Simulation summary

At the HSE06+D3(BJ) level, NbSe2 (space group P63/mmc) shows a DOS within ~0.4 eV of E_F of 0.529 states/eV per atom.